Simulation summary

Formula & Space group & Case & Functional & Result \\
\hline
tetragonal HfTiMoCo & P4mm & on the lattice of HfTiMoPt & GGA-PBEsol & magnetization M 0.08 μB/atom \\
tetragonal ordered Sc0.5Al0.5N & P-4m2 & at 4 GPa & HSE06 hybrid DFT & computed energy gap 3.29 eV \\